## UFe4Si4 in I4/m, +2.4% biaxial strain in the (001) plane
PBEsol results
remark: not the ground state; doubtful
distance from uranium to the closest atom in its first coordination shell: 3.112 Å
εzz (z normal to the (001) plane): -1.869 %